gas-phase ion-pair formation e⁻ + PH2Ph → PH2⁻ + Ph⁺ + e⁻ by B2GP-PLYP-D3(BJ)//ωB97X-D3(BJ) (remark: not checked against measurements) => thermochemical threshold energy at 0 K 10.55 eV
one Mg atom on free-standing monolayer 1H-MoSe2 with two neighbouring empty Se columns, where it lands by r2SCAN+rVV10 => Bader charge of Mg 1.52 e, Hirshfeld moment of Mg 0.00 μB, net spin moment 0 μB, shortest Mg-Se distance 2.56 Å, shortest Mg-Mo distance 2.64 Å
InGaZnO4 in the amorphous state, Ga atom (bonded to 4 O; 3.39 Å from the defect) at an O vacancy holding two H (charge 0; as two H on metals; the missing O was bonded to 3 In and 1 Zn; nearest metals In at 1.8 Å, Zn at 2.0 Å, In at 2.2 Å, In at 2.6 Å and Ga at 3.5 Å) by LAK on r2SCAN geometries (remark: such values missed their lab check; a learned potential made the glass; includes a lasting rearrangement of the glass) => quadrupole coupling C_Q of ⁷¹Ga 15.9 MHz
stack of α-In2Se3 (fourfold side down), α-In2Se3 (fourfold side down) and α-In2Se3 (fourfold side up) (bottom to top) in AbBcA CbBaC AcBbA stacking, atomic planes listed from the bottom, A/B/C for anions and a/b/c for cations by r2SCAN+rVV10 (remark: not checked against measurements; rough, as the gap is nearly or fully closed) => valence band maximum relative to the vacuum above (at 0.30 of the way from Γ to M) -5.274 eV, share of the valence band maximum on layer 1 from the bottom 0.00 %, share of the valence band maximum on layer 2 from the bottom 65 %, share of the valence band maximum on layer 3 from the bottom 35 %, conduction band minimum relative to the vacuum above (at Γ) -5.213 eV, share of the conduction band minimum on layer 1 from the bottom 91 %
second transition state in the aqueous cleavage of the Si-N bond of Si(OH)3-NH2 (a cluster model of silicon nitride) by water, 6 further explicit waters, in pure water, associative path; at this point: H transfer by B3LYP-D4/C-PCM => Si-N distance (bond to the leaving group) 1.943 Å, magnitude of the imaginary frequency 569 cm-1
wurtzite-type ZnO with beryllium substituted on 41.7% of the cation sites, 0 GPa, one Zn28Be20O48 quasirandom supercell, spatially uniform +P to −P switching through P6_3/mmc by HSE06 on r2SCAN+rVV10 geometries (remark: not checked against measurements) => switching barrier 211.6 meV per formula unit
a 2-atom W cluster on α-cristobalite SiO2(101) with 4.9 F per nm², lowest heaped or upright form by r2SCAN+rVV10 => shortest W-W distance within the cluster 2.10 Å, shortest distance to a surface O atom 3.10 Å, net Bader charge on the cluster 0.09 e, net Hirshfeld spin moment on the cluster 0.2 μB, adhesion energy against the free cluster frozen in this shape (positive if bound) 0.29 eV
nickel monosilicide (NiSi) (Pnma, no. 62), nitrogen interstitial (N_i), NH3/H2 atmosphere at 1 bar per gas, in the absence of compound formation by r²SCAN (remark: not checked against measurements) => log10 of the solubility in N atoms per host atom (100 °C) -33.4, log10 of the solubility in N atoms per host atom (400 °C) -18.1, log10 of the solubility in N atoms per host atom (800 °C) -10.9
a-In-Ga-O (In:Ga = 2:1) containing an H_i defect, site average by DD-PBE0 (remark: a learned potential made the glass; not checked against measurements) => transition level below conduction band (+1/-1, counting only the hydride at -1) -0.81 eV
zinc-blende aluminum phosphide, beryllium substitutional on aluminum (BeAl), q = -1, defect density 1×10²⁰ cm⁻³, without phonon-carrier scattering by PBEsol (partly with r2SCAN force constants) + T-matrix and Boltzmann transport (remark: the same calculation in r2SCAN missed its lab check on dopants that give free carriers; the defect's scattering is probably a little low) => mean phonon-defect scattering rate from the force-constant change alone (1 THz) 0.0057 ns⁻¹, mean phonon-defect scattering rate from the force-constant change alone (1.5 THz) 0.044 ns⁻¹, mean phonon-defect scattering rate from the force-constant change alone (2 THz) 0.20 ns⁻¹, mean phonon-defect scattering rate from the force-constant change alone (3 THz) 2.3 ns⁻¹, mean phonon-defect scattering rate from the force-constant change alone (4 THz) 14 ns⁻¹, mean phonon-defect scattering rate from the force-constant change alone (6 THz) 5.9 ns⁻¹
clean Rh(111) surface, N atom (in C4H13NSi2; bonded to H and 2 Si, and to Rh of the surface) of reacted SiMe3(NHSiMe3) (split into C4H13NSi2 (on Rh) and 2 × CH3 (on Rh)), coverage = 1.01/nm2 by RPBE ΔSCF on r2SCAN+rVV10 geometries (remark: not checked against measurements; other products may be lower) => core-level N 1s binding-energy shift (relative to N bonded to H and 2 Si in gaseous SiMe3(NHSiMe3), after adding the adsorbate-free surface's work function) 0.01 eV
reaction TiCpCl3* + H* → TiCl3* + CpH* on N/Ti-terminated TiN(100) by r2SCAN+rVV10//rev-vdW-DF2 (remark: the same calculation in rev-vdW-DF2 missed its lab check; the saddle is only one stage's, and another may be higher; a lower minimum lies just before the saddle; DFT didn't follow the whole path) => activation barrier from the separately adsorbed reactants 0.44 eV
an isolated pair of neutral He and Rb atoms, lowest electronic state found, relative to the separate atoms by scalar-relativistic Hartree-Fock (remark: not checked against measurements) => interaction energy (2.2 Å apart) 0.540 eV, interaction energy (2.4 Å apart) 0.323 eV, interaction energy (2.6 Å apart) 0.214 eV, interaction energy (2.8 Å apart) 0.155 eV, interaction energy (3 Å apart) 0.120 eV, interaction energy (3.25 Å apart) 0.090 eV
*SiHCl2 → *SiCl2 + *H on t-WSi2(112) (tetragonal phase, Si-terminated) by rev-vdW-DF2 (remark: not checked against measurements) => reaction energy (each species adsorbed separately) -0.33 eV
gas-phase reaction CuCp2 → CuCp + Cp by a collision-limit estimate on r2SCAN-D4//PBE0-D3(BJ) (remark: not checked against measurements) => log10 of an upper bound on the high-pressure rate constant in s⁻¹ (200 °C) -8.3, log10 of an upper bound on the high-pressure rate constant in s⁻¹ (300 °C) -3.7, log10 of an upper bound on the high-pressure rate constant in s⁻¹ (400 °C) -0.4
non-crystalline TiO2 with 4.1 surface OH groups per square nanometer, reaction [C6H6N]* + Ru(tmm)(CO)3 → [C6H6N]Ru(tmm)(CO)2* + CO (Ru(tmm)(CO)3 = tricarbonyl(trimethylenemethane)ruthenium) at a full inhibitor layer of aniline (bound by aniline + OH* → C6H6N* + H2O; 2.7 per nm²), less one molecule per cell,, cell footprint 1.46 nm² by r2SCAN+rVV10 (remark: not checked against measurements; from a constrained structure, not a true saddle; one patch of a glass that a learned potential made) => transition-state energy (relative to the separated reactants) 1.17 eV, activation barrier (from the adsorbed state) 1.94 eV
gaseous TaCl5(SMe2), name: pentachloro(dimethyl sulfide)tantalum by r2SCAN-D4//ωB97X-D3(BJ) (remark: not checked against measurements; DFT may falsely share the charge between the ion's pieces) => adiabatic ionization energy (the cation is in loosely held pieces) 8.64 eV
2H-WS2 (P63/mmc) with 6.25% of the S atoms replaced by Cl (2.3×10²¹ cm⁻³), bulk layered material, ordered neutral dopants, lattice constants fixed at pristine r2SCAN+rVV10 values, SOC neglected by r2SCAN on r2SCAN+rVV10 geometries (remark: not checked against measurements) => calculated band gap of the undoped host 1.149 eV
Cu2O(100) with 5.6 bridging OH/nm² (model of native copper oxide), reaction Ru(C6H6)(chd) → C12H13Ru* + H* (by C-H scission, and then H2O leaves to the gas, taking the surface's OH with it; Ru(C6H6)(chd) = (benzene)(1,3-cyclohexadiene)ruthenium), cell footprint 1.43 nm² by optB88-vdW//r2SCAN+rVV10 (remark: not checked against measurements) => reaction energy (from the separated reactants to the adsorbed products, with the surface annealed) -0.81 eV, reaction energy (from the separated reactants to the separated products, with the surface annealed) -0.14 eV, desorption energy of the gaseous product 0.67 eV
adsorbed MoO2Br2 on Mo(110) by r2SCAN+rVV10//rev-vdW-DF2 (remark: the same calculation in rev-vdW-DF2 missed its lab check on binding energies) => harmonic free energy of adsorption at 10 Pa (200 °C) -4.62 eV, harmonic free energy of adsorption at 10 Pa (300 °C) -4.33 eV, harmonic free energy of adsorption at 10 Pa (400 °C) -4.04 eV
tetragonal P42/nmc ZrO2 with In and Ta substituting 6.25% and 6.25% of the cations, respectively, relaxed lattice parameters and positions (zero stress), one Zr28In2Ta2O64 SQS, no configurational averaging by HSE06 on r2SCAN+rVV10 geometries (remark: not checked against measurements) => highest filled level relative to the polar Pca21 phase's (aligned at the anions) -0.15 eV, lowest empty level relative to the polar Pca21 phase's (aligned at the anions) 0.04 eV
gaseous sulfur tetrafluoride (SF4), S atom (bonded to 4 F), isolated gas-phase molecule by HSE06 ΔSCF on r2SCAN+rVV10 geometries => core-level S 2p3/2 binding energy (from the vacuum level, calibrated to one measured line) 177.76 eV, core-level S 2p3/2 binding-energy shift (relative to S bonded to 2 H in gaseous H2S) 7.56 eV
additional O atom in a-Ta50N32O18, mean over cells, most stable site half filled in equilibrium with ideal triplet O2 gas by r²SCAN (remark: not checked against measurements; a learned potential made the glass) => log10 of the gas pressure in bar (25 °C) -134.7, log10 of the gas pressure in bar (100 °C) -105.7, log10 of the gas pressure in bar (400 °C) -54.4
aqueous cleavage of the Si-Si bond of SiH3-SiH3 (a cluster model of silicon) by water, 3 additional explicit water molecules, pure water, direct pathway without an adduct by PBE0-D3(BJ)/SMD//B3LYP-D4 (remark: this method missed its lab check) => Gibbs energy of the reactant complex relative to the separated reactants (25 °C) 17.0 kJ/mol, Gibbs energy of the first transition state relative to the separated reactants (Si-O forms, Si-Si breaks and 2 H transfers, 25 °C) 127.3 kJ/mol, Gibbs energy of the intermediate relative to the separated reactants (with the bond broken and a new group on the center, 25 °C) 104.8 kJ/mol, Gibbs energy of the product complex relative to the separated reactants (25 °C) -38.2 kJ/mol
beta-Si3N4 (P63/m), C on Si's site next to Ge on Si's site, charge -1, C1 symmetry by r²SCAN (remark: the defect has a further local mode, which wasn't calculated) => mean distance from C to 3 N neighbours (for the defect's C) 1.445 Å, net spin moment 1 μB
Nb2CAs MAX phase, crystal structure from r2SCAN by HSE06 + Boltzmann transport with a constant mean free path (remark: the same calculation in r2SCAN missed its lab check) => apparent carrier density from the size of the mean Hall coefficient at 295 K 8.08 ×10²² cm⁻³, Hall mobility at 295 K per nm of mean free path 0.598 cm²/(V s)
β-ZrF4(100) with one added ZrF4 unit, reaction Zr(CH3)* + F* + Al(CH3)3(g) → Zr(CH3)2* + AlF(CH3)2(g) at the added Zr atom (originally bonded to 6 F), 1.54 nm² cell by ωB97M-V//r2SCAN+rVV10 (remark: not checked against measurements) => reaction energy of the ligand's uptake 0.23 eV
isolated H⁰–In⁰ atom pair, energetically most favorable electronic state identified by scalar-relativistic r2SCAN => energy of the next electron configuration found above the lowest (0.6 Å apart) 0.47 eV, energy of the next electron configuration found above the lowest (0.7 Å apart) 0.29 eV, energy of the next electron configuration found above the lowest (0.8 Å apart) 0.03 eV, energy of the next electron configuration found above the lowest (0.9 Å apart) 0.26 eV, energy of the next electron configuration found above the lowest (1 Å apart) 0.54 eV, energy of the next electron configuration found above the lowest (1.1 Å apart) 0.80 eV
hydrogenated amorphous carbon with 36 atomic percent hydrogen (simulated as C96H54), one CO2 molecule, bottleneck in one amorphous cell, ringed by 17 C atoms, centred 1.46 Å from the closest atom of the unperturbed matrix, shortest contact d(O–H) = 1.98 Å by r2SCAN+rVV10 (remark: not checked against measurements; the glass is a bond-switching model; for the intact gas, which may also react with the glass) => barrier to permeation (highest point of the easiest path through the glass, relative to the free gas) 1.83 eV, barrier to diffusion (highest point of the easiest path through the glass, relative to the lowest site) 2.13 eV, zero-point correction to the barrier to permeation 0.05 eV
tungsten trioxide (WO3) (P2_1/c, no. 14), boron substitutional on oxygen (BO), Wyckoff 4e, CN = 2 (W), ⟨d⟩ = 1.91 Å, μ = μ(pure element) for each species by HSE06 (remark: a lower state may be missing; an unsure finite-size correction; not checked against measurements) => formation energy with Fermi level in mid gap -4.77 eV, most stable charge with Fermi level in mid gap 5 e, formation energy with Fermi level at valence band top (charge +5) -12.53 eV
solid Zr(C7H7)2Cl2 (C7H7 has SMILES C=Cc1cc[cH-]c1), molecular solid, space group: C2/c, formula units per primitive cell: 2 by rev-vdW-DF2 (remark: this method missed its lab check on differences between like compounds; melting and decomposition are ignored; this method overstates metal-organics' vapor pressures, on average over tenfold; this functional's sublimation energies depend on the pseudopotentials) => log10 of the vapor pressure in Pa (25 °C) -5.8, log10 of the vapor pressure in Pa (125 °C) -0.1, log10 of the vapor pressure in Pa (175 °C) 1.8, log10 of the vapor pressure in Pa (225 °C) 3.3, sublimation temperature at a vapor pressure of 1 Torr 458 K
PtSn4-type IrSn4, r2SCAN-relaxed structure, c < a < b by PBEsol + Boltzmann transport with a constant relaxation time (remark: the same calculation in r2SCAN missed its lab check on Hall coefficients for a constant mean free path) => ordinary weak-field Hall coefficient at 295 K (negative if electron-like) (field along a) 3.86 ×10⁻¹⁰ m³/C, ordinary weak-field Hall coefficient at 295 K (negative if electron-like) (field along b) 6.74 ×10⁻¹⁰ m³/C, ordinary weak-field Hall coefficient at 295 K (negative if electron-like) (field along c) 5.56 ×10⁻¹⁰ m³/C, ordinary weak-field Hall coefficient at 295 K (negative if electron-like) (averaged over directions) 5.38 ×10⁻¹⁰ m³/C